Calculated properties

Si₂Cl₆ on the Si-terminated (021) facet of TiSi₂ in the C49 structure (axis convention a < c < b); optB88-vdW//rev-vdW-DF2 (remark: the same calculation in rev-vdW-DF2 missed its lab check); adsorption energy (negative values indicate binding): -0.64 eV; ΔE_form with HCl, SiH₄ and H₂ gases as the energy reference: -5.55 eV
adsorbate-free (111) surface of CoSi₂ with Si/Co/Si as its top three atomic layers, surface Si atom (bonded to 3 Co and 2 Si, and to N of the adsorbate; level with the adsorbate-free surface's top heavy atom; one of 2 alike) beside intact adsorbed NO, surface coverage 0.91 nm⁻²; RPBE ΔSCF on r²SCAN+rVV10 geometries (remark: its lab check passed, but had no case like this); binding energy E_b of the silicon 2p3/2 level with respect to the Fermi energy after calibration to one experimental line: 99.54 eV; XPS chemical shift of Si 2p3/2 from the substrate component: 0.04 eV
conversion of adsorbed ethylcyclopentadiene to surface-bound ethylcyclopentadienyl and atomic hydrogen on Rh(211), EtCpH: 1-ethylcyclopentadiene; r²SCAN+rVV10//rev-vdW-DF2 (remark: the same calculation in rev-vdW-DF2 missed its lab check; the slab's lower magnetic state isn't used); reaction barrier measured from the adsorbed reactant: 0.55 eV; transition-state energy referenced to the vapor-phase reactant: -2.80 eV
Ta(NH₂)(HI)(ads) → Ta(NH₂)(ads) + HI(ads) on ε-TaN(10-11) (N termination); harmonic transition-state theory on optB88-vdW//rev-vdW-DF2 (remark: the same calculation in rev-vdW-DF2 missed its lab check on barriers); lg(k_fwd/s⁻¹) at 200 °C: 10.4; lg(k_fwd/s⁻¹) at 300 °C: 11.0; lg(k_fwd/s⁻¹) at 400 °C: 11.4; 300 °C reverse rate constant per site at unit coverages, log10(k/s⁻¹): 9.5
gas-phase reaction Hf(nBu)(NMe2)3 → Hf(NMe2)3 + nBu; CCSD(T)//PBE0-D3(BJ) (remark: not checked against measurements); ΔH_diss(298 K) of the bond: 316.5 kJ/mol
an O vacancy in a stack of amorphous Al2O3 between Mo(110) electrodes, 1.1 Å from the electrode's outer plane at interface 1, at a site bonded to 1 Al + 3 Mo, 8.9×10¹³ per cm²; r2SCAN (remark: one site in one model); change in the electrode's Bader electron count caused by the defect: 1.10; shortest Mo···Mo distance across the vacancy site: 2.65 angstrom
the reaction SiHN(C(CH3)(NCH(CH3)2))(CH(CH3)2)* → SiN(C(CH3)(NCH(CH3)2))(CH(CH3)2)* + H* on Co/Si-terminated CoSi(100); optB88-vdW//rev-vdW-DF2 (remark: the same calculation in rev-vdW-DF2 missed its lab check); reaction barrier measured from the adsorbed reactant: 0.42 eV
gaseous MnO3Cl, name: chlorotrioxomanganese; binary-encounter-Bethe (BEB) theory on Hartree-Fock orbitals with an ωB97M-V threshold (remark: not checked against measurements; its ionization threshold is unsure; Hartree-Fock's electronic state may differ from DFT's); electron-impact ionisation rate coefficient for Maxwellian electrons at kT = 2 eV: 7.1e-17 m³/s; electron-impact ionisation rate coefficient for Maxwellian electrons at kT = 3 eV: 8.2e-16 m³/s; electron-impact ionisation rate coefficient for Maxwellian electrons at kT = 5 eV: 7.1e-15 m³/s; electron-impact ionisation rate coefficient for Maxwellian electrons at kT = 10 eV: 4.7e-14 m³/s
reaction InH₂(NH₂)(g) → InH(NH₂)(g) + H(g); B2GP-PLYP-D3(BJ)//ωB97X-D3(BJ) (remark: not checked against measurements); dissociation energy at 0 K: 2.97 eV
β-silicon nitride (space group P6₃/m), C substitutional on N (C_N), +1 charge state, on the 3-fold coordinated N site (N–Si = 1.73 Å); r2SCAN (remark: such values missed their lab check; the frozen core may make Si's shifts 10 to 20% too large); Si 2p core-electron binding energy shift ΔCEBE referenced to defect-free bulk (initial-state model, mean of 3 atoms at a distance of 1.9 Å from the defect centre): 0.36 eV; Si 2p core-electron binding energy shift ΔCEBE referenced to defect-free bulk (initial-state model, mean of 3 atoms at a distance of 2.9 Å from the defect centre): 0.93 eV
amorphous SiO₂ slab bearing 4.1 OH per square nanometer of surface, band of the antisymmetric Si-O stretch of O bonded to two Si (one mode per cell) at the reacting site after the step O-H* + Si(nPr)(OMe)3 → O-Si(nPr)(OMe)2* + MeOH, computational cell 1.5 nm² in area; r²SCAN+rVV10 (remark: not checked against measurements; one small patch, and a learned potential made the glass; the product may have lower forms); infrared band strength per cell for out-of-plane polarisation: 160 km/mol
the aqueous cleavage of the Si-N bond of Si(OH)3-NH2 (a cluster model of silicon nitride) by water (helped by acetic acid), 3 further explicit waters, etchant at 1 mol/L, associative path; ωB97M-V/SMD//B3LYP-D4 (remark: this method missed its lab check; ωB97M-V's Si-N barriers are far below those from measured etch rates); gas-phase electronic contribution to the activation free energy at 25 °C: -19.0 kJ/mol; solvation contribution to the Gibbs free energy of activation (implicit solvent, 25 °C): -30.5 kJ/mol; zero-point correction to the Gibbs free energy barrier at 25 °C: 15.0 kJ/mol; thermal enthalpy correction to ΔG‡ (excluding ZPE) at 25 °C: -2.5 kJ/mol; −TΔ‡S (25 °C): 54.6 kJ/mol